Calculated properties

r2SCAN ΔSCF on r2SCAN+rVV10 geometries gives a surface Si atom (bonded to 3 Si, and to B of the adsorbate; 0.2 Å below the adsorbate-free surface's top heavy atom) beside reacted B2H6 (rearranged) on pristine p(2×2)-reconstructed Si(100) with buckled dimers (coverage 0.85 per nm²) (remark: its lab check passed, but had no case like this; other products may be lower) a Si 2p3/2 BE (vs. E_vac of the adsorbate-free surface, one-point calibration to experiment) of 104.09 eV, a Si 2p3/2 BE shift from the substrate signal of -0.16 eV, a ΔBE_initial(Si 2p3/2) vs. substrate peak of -0.32 eV and a final-state component of the Si 2p3/2 CLS (referenced to the substrate line) of 0.16 eV.